Calculated properties

[HSE06 + spin-orbit coupling] rhombohedral Lu2O3 (space group R-3c), electrons: absolute Seebeck coefficient S(T = 900 K) at doping level N = 1e+18 cm⁻³ = -519 μV K⁻¹, absolute Seebeck coefficient S(T = 900 K) at doping level N = 1e+19 cm⁻³ = -323 μV K⁻¹, absolute Seebeck coefficient S(T = 900 K) at doping level N = 1e+20 cm⁻³ = -144 μV K⁻¹
[r²SCAN + spin-orbit coupling] orthorhombic Ir2S3 (space group Pbcn), electrons (remark: The undoped crystal's own electrons and holes change the coefficient by 10 μV/K or more up to 10¹⁹ per cm³ at 900 K, and the second set's often at heavier doping and lower temperature too. Those values hang on the gap, and on giving electrons and holes the same relaxation time. r2SCAN usually makes a gap too narrow. HSE06 gives these bands a gap of 1.70 eV): absolute Seebeck coefficient S(T = 900 K) at doping level N = 1e+18 cm⁻³ = -344 μV K⁻¹, absolute Seebeck coefficient S(T = 900 K) at doping level N = 1e+19 cm⁻³ = -595 μV K⁻¹, absolute Seebeck coefficient S(T = 900 K) at doping level N = 1e+20 cm⁻³ = -408 μV K⁻¹, absolute Seebeck coefficient S(T = 900 K) at doping level N = 1e+21 cm⁻³ = -213 μV K⁻¹
[r²SCAN + spin-orbit coupling] tetragonal MoO6Rh2 (space group P42/mnm), electrons (remark: The undoped crystal's own electrons and holes change the coefficient by 10 μV/K or more up to 10²¹ per cm³ at 300 K, up to 10²¹ at 600 K and up to 10²¹ at 900 K, and the second set's often at heavier doping and lower temperature too. Those values, of which some even have their sign reversed, hang on the overlap, and on giving electrons and holes the same relaxation time. r2SCAN can close a real gap. HSE06 gives these bands a gap of 0.63 eV): absolute Seebeck coefficient S(T = 900 K) at doping level N = 1e+18 cm⁻³ = -31 μV K⁻¹, absolute Seebeck coefficient S(T = 900 K) at doping level N = 1e+19 cm⁻³ = -31 μV K⁻¹, absolute Seebeck coefficient S(T = 900 K) at doping level N = 1e+20 cm⁻³ = -33 μV K⁻¹, absolute Seebeck coefficient S(T = 900 K) at doping level N = 1e+21 cm⁻³ = -48 μV K⁻¹
[HSE06 + spin-orbit coupling] Mg3CdTe4 (space group P-4m2), electrons: absolute Seebeck coefficient S(T = 900 K) at doping level N = 1e+18 cm⁻³ = -418 μV K⁻¹, absolute Seebeck coefficient S(T = 900 K) at doping level N = 1e+19 cm⁻³ = -228 μV K⁻¹, absolute Seebeck coefficient S(T = 900 K) at doping level N = 1e+20 cm⁻³ = -92 μV K⁻¹
[HSE06 + spin-orbit coupling] monoclinic CdP4 (space group P21/c), holes: absolute Seebeck coefficient S(T = 900 K) at doping level N = 1e+18 cm⁻³ = 585 μV K⁻¹, absolute Seebeck coefficient S(T = 900 K) at doping level N = 1e+19 cm⁻³ = 401 μV K⁻¹, absolute Seebeck coefficient S(T = 900 K) at doping level N = 1e+20 cm⁻³ = 233 μV K⁻¹, absolute Seebeck coefficient S(T = 900 K) at doping level N = 1e+21 cm⁻³ = 93 μV K⁻¹
[r²SCAN + spin-orbit coupling] Ag3InAl2Se6 (space group I-4), electrons: absolute Seebeck coefficient S(T = 900 K) at doping level N = 1e+18 cm⁻³ = -399 μV K⁻¹, absolute Seebeck coefficient S(T = 900 K) at doping level N = 1e+19 cm⁻³ = -211 μV K⁻¹, absolute Seebeck coefficient S(T = 900 K) at doping level N = 1e+20 cm⁻³ = -67 μV K⁻¹
[r²SCAN + spin-orbit coupling] Zn3WN4 (space group I-42m), holes: absolute Seebeck coefficient S(T = 900 K) at doping level N = 1e+18 cm⁻³ = 814 μV K⁻¹, absolute Seebeck coefficient S(T = 900 K) at doping level N = 1e+19 cm⁻³ = 615 μV K⁻¹, absolute Seebeck coefficient S(T = 900 K) at doping level N = 1e+20 cm⁻³ = 418 μV K⁻¹, absolute Seebeck coefficient S(T = 900 K) at doping level N = 1e+21 cm⁻³ = 224 μV K⁻¹
[HSE06 + spin-orbit coupling] LiBeSb (space group P63mc), electrons: absolute Seebeck coefficient S(T = 900 K) at doping level N = 1e+18 cm⁻³ = -691 μV K⁻¹, absolute Seebeck coefficient S(T = 900 K) at doping level N = 1e+19 cm⁻³ = -502 μV K⁻¹, absolute Seebeck coefficient S(T = 900 K) at doping level N = 1e+20 cm⁻³ = -308 μV K⁻¹, absolute Seebeck coefficient S(T = 900 K) at doping level N = 1e+21 cm⁻³ = -148 μV K⁻¹